Formula	Symmetry	Method	Remark	Maximum zone-center phonon frequency (no LO-TO splitting) [1/cm]
hexagonal Zr6BiSb	P-6m2, #187	SevenNet-l3i5 (machine-learned potential)	without LO-TO splitting	158
monoclinic In3Al5P8	Cm, #8	PET-OMat-S (machine-learned potential)	without LO-TO splitting	437